Calculations on the reaction [C5H9O2]* + Mo(CO)6 → [C5H9O2]Mo(CO)5* + CO at a full inhibitor layer of pivalic acid (bound by tBuCOOH + OH* → C5H9O2* + H2O; 2.8 per nm²), less one molecule per cell, on amorphous SiO<sub>2</sub> surface with an OH density of 4.1 nm⁻² (1.45 nm² periodic slab model) with ωB97M-V//r²SCAN+rVV10 (remark: not checked against measurements; an unconfirmed saddle; one patch of a glass that a learned potential made; the slab has a lower form) yield an apparent activation energy relative to the separated reactants of 0.58 eV and an activation barrier from the adsorbed state of 1.30 eV.
Calculations on the reaction Si-O + HBr → Si-Br + H-O of one molecule with one Si-O bond in PSG with a cation fraction P/(P + Si) of 1/9 (model Si<sub>32</sub>P<sub>4</sub>O<sub>74</sub>) (attack on the Si of an SiO4 unit at one 1.63 Å bond chosen for a low saddle point, leaving O shared by 2 Si with a bridging angle of 127°) with PBE0-D3(BJ) on r²SCAN+rVV10 geometries (remark: barely checked against measurements; the glass is a bond-switching model; probably about 0.2 eV too low, to judge by coupled cluster on molecules) yield a TS energy (relative to the isolated molecule and bare glass) of 0.55 eV and an activation energy E<sub>a</sub> from the lowest-energy pre-reaction state at the bond of 0.90 eV.
Calculations on the reaction HfCl4 → HfCl3* + Cl* at a full inhibitor layer of butanethiol (bound by BuSH → C4H9S* + ½ H2; 5.7 per nm²) on Ru(0001) (clean surface) (1.57 nm² periodic slab model) with r²SCAN+rVV10 (remark: not checked against measurements; the inhibitors move aside, over an unknown barrier; the top may be a constrained point on the way into the layer) yield an apparent activation energy relative to the separated reactants of 1.57 eV and a shift of the transition-state energy by the inhibitor, inhibited less uninhibited surface, each at its best site of 4.39 eV.
Calculations on the reaction N-H* + Ru(tmm)(CO)3 → N-Ru(CO)3(tmm·H)* (Ru(tmm)(CO)3 = tricarbonyl(trimethylenemethane)ruthenium) at a full inhibitor layer of benzoic acid (bound by PhCOOH + NH2* → C7H5O2* + NH3; 4.3 per nm²) on a-Si<sub>3</sub>N<sub>4</sub> with 4.3 NH<sub>2</sub>/nm² and 4.3 NH/nm² (1.16 nm² periodic slab model) with r²SCAN+rVV10 (remark: not checked against measurements; from a constrained structure, not a true saddle; its edge-sharing tetrahedra may be unusually reactive; one patch of a glass that a learned potential made; the slab has a lower form) yield an apparent activation energy relative to the separated reactants of 4.33 eV, an activation barrier from the adsorbed state of 4.82 eV and a shift of the transition-state energy by the inhibitor, inhibited less uninhibited surface, each at its best site of 3.96 eV.
Calculations on the reaction MoCl5 → MoCl4* + Cl* at a full inhibitor layer of benzenethiol (bound by PhSH + OH* → C6H5S* + H2O; 2.7 per nm²), less one molecule per cell, on amorphous Al2O3 with 7.2 OH per nm² (1.11 nm² cell) with optB88-vdW//r²SCAN+rVV10 (remark: not checked against measurements; one patch of a glass that a learned potential made; the slab has a lower form) yield an apparent activation energy relative to the separated reactants of -1.00 eV, an activation barrier from the adsorbed state of 0.84 eV, a shift of the transition-state energy by the inhibitor, inhibited less uninhibited surface, each at its best site of 0.58 eV and a ΔE, separated reactants → adsorbed products of -1.31 eV.
With rev-vdW-DF2//r²SCAN+rVV10, we obtain for the reaction [CH3S]* + HfCl4 → Cl* + [CH3S]HfCl3 at a full inhibitor layer of methanethiol (bound by MeSH → CH3S* + ½ H2; 8.1 per nm²), less one molecule per cell, on W(110) (clean surface) (1.48 nm² periodic slab model) (remark: not checked against measurements; a lower path may exist; the reference layer relaxed to a lower form) an apparent activation energy relative to the separated reactants of 0.93 eV and an activation barrier from the adsorbed state of 1.29 eV.
Calculations on the reaction O-H* + RuO4 → O-RuO3(OH)* on amorphous HfO<sub>2</sub> surface with an OH density of 6.7 nm⁻² (1.19 nm² periodic slab model) with rev-vdW-DF2//r²SCAN+rVV10 (remark: r2SCAN+rVV10 missed its lab check on barriers; one patch of a glass that a learned potential made) yield an apparent activation energy relative to the separated reactants of 0.69 eV.
With rev-vdW-DF2//r²SCAN+rVV10, we obtain for the reaction [C6H5N]H* + Mo(NMe2)4 → [C6H5N]Mo(NMe2)3* + HNMe2 (Mo(NMe2)4 = tetrakis(dimethylamido)molybdenum) at a full inhibitor layer of aniline (bound by aniline → C6H6N* + ½ H2; 2.6 per nm²) on Mo(110) (clean surface) (1.54 nm² periodic slab model) (remark: not checked against measurements) an apparent activation energy relative to the separated reactants of 1.14 eV, an activation barrier from the adsorbed state of 1.81 eV, a ΔE, separated reactants → adsorbed products of -0.02 eV and a reaction energy including product desorption, relative to the separated reactants of 0.09 eV.
Calculations on the reaction Si-O + HF → Si-F + H-O of one molecule with one Si-O bond in Zn<sub>2</sub>SiO<sub>4</sub> glass (attack at Si with 4 O nearest neighbors, breaking a typical 1.63 Å bond to O, which has 1 Si and 2 Zn neighbors and bond angles of 122° and 129° with that bond) with r²SCAN on r²SCAN+rVV10 geometries (remark: barely checked against measurements; a learned potential made the glass; other bonds change too; probably about 0.2 eV too low, to judge by coupled cluster on molecules; the search is unsure in glasses with a metal; a higher saddle may lie on the way) yield a TS energy (relative to the isolated molecule and bare glass) of 1.45 eV.
With rev-vdW-DF2//r²SCAN+rVV10, we obtain for the reaction [C4H9S]* + AlMe2(OiPr) → Me* + [C4H9S]AlMe(OiPr) (AlMe2(OiPr) = isopropoxodimethylaluminium) at a full inhibitor layer of butanethiol (bound by BuSH → C4H9S* + ½ H2; 6.1 per nm²), less one molecule per cell, on bare Cu(111) (1.48 nm² cell) (remark: not checked against measurements; an unconfirmed saddle) an apparent activation energy relative to the separated reactants of 0.36 eV and an activation barrier from the adsorbed state of 0.95 eV.
Calculations on the reaction Ge-O + H2 → Ge-H + H-O of one molecule with one Ge-O bond in GeO<sub>2</sub> glass (for one representative 1.74 Å Ge–O bond, attacked Ge coordinated by 4 O, leaving O by 2 Ge, Ge–O–Ge angle 126°) with r²SCAN+rVV10 (remark: barely checked against measurements; a learned potential made the glass; probably about 0.2 eV too low, to judge by coupled cluster on molecules; reducing the cations instead may be far more favourable) yield a TS energy (relative to the isolated molecule and bare glass) of 2.06 eV and an activation energy E<sub>a</sub> from the lowest-energy pre-reaction state at the bond of 2.15 eV.
With r²SCAN on r²SCAN+rVV10 geometries, we obtain for the reaction Hf-N + NH3 → Hf-NH2 + H-N of one molecule with one Hf-N bond in Hf<sub>2</sub>Si<sub>2</sub>O<sub>5</sub>N<sub>2</sub> glass (minimum encountered when sampling such bonds) (remark: barely checked against measurements; a learned potential made the glass; probably about 0.2 eV too low, to judge by coupled cluster on molecules; the search is unsure in glasses with a metal; the attacked bond doesn't fully break; a higher saddle may lie on the way) a TS energy (relative to the isolated molecule and bare glass) of 0.02 eV.
With HSE06-D3(BJ)//r²SCAN+rVV10, we obtain for the reaction [C4H9S]* + HfCl4 → Cl* + [C4H9S]HfCl3 at a full inhibitor layer of butanethiol (bound by BuSH + OH* → C4H9S* + H2O; 5.2 per nm²) on amorphous InGaZnO<sub>4</sub> surface with an OH density of 6.9 nm⁻² (1.16 nm² periodic slab model) (remark: not checked against measurements; from a constrained structure, not a true saddle; one patch of a glass that a learned potential made; the slab has a lower form) an apparent activation energy relative to the separated reactants of -0.29 eV and an activation barrier from the adsorbed state of 0.30 eV.
With r²SCAN+rVV10, we obtain for the reaction [C2H6N]* + MoCp2H2 → H* + [C2H6N]MoH(C5H5)2 (MoCp2H2 = bis(cyclopentadienyl)dihydridomolybdenum) at a full inhibitor layer of bis(dimethylamino)dimethylsilane (bound by SiMe2(NMe2)2 → SiC4H12N* + C2H6N*; 1.1 per nm²) on bare TiN(100) (1.78 nm² cell) (remark: not checked against measurements; from a constrained structure, not a true saddle; the true top may be higher) an apparent activation energy relative to the separated reactants of 2.14 eV.
With rev-vdW-DF2//r²SCAN+rVV10, we obtain for the reaction HfCp2Me2 → C12H15Hf* + H* (by C-H scission; HfCp2Me2 = bis(cyclopentadienyl)dimethylhafnium) on Pt(111) (clean surface) (1.07 nm² periodic slab model) (remark: r2SCAN+rVV10 missed its lab check on barriers; its electronic state is in doubt) an apparent activation energy relative to the separated reactants of -1.35 eV.
Calculations on the reaction B-N + H2 → B-H + H-N of one molecule with one B-N bond in amorphous Si<sub>28</sub>B<sub>24</sub>N<sub>54</sub>C<sub>8</sub>H<sub>10</sub> cell representing SiBCN with 8 at.% H (local geometry of one bond chosen for a low-lying saddle point: length 1.46 Å, target B attached to 1 N and 2 C, departing N attached to 1 B and 2 Si at 98° and 130° relative to the bond) with rev-vdW-DF2 on r²SCAN+rVV10 geometries (remark: barely checked against measurements; the glass is a bond-switching model; this glass's gap and easiest reactions may be those of defects; probably about 0.2 eV too low, to judge by coupled cluster on molecules; the attacked bond doesn't fully break) yield a TS energy (relative to the isolated molecule and bare glass) of 1.01 eV and an activation energy E<sub>a</sub> from the lowest-energy pre-reaction state at the bond of 1.20 eV.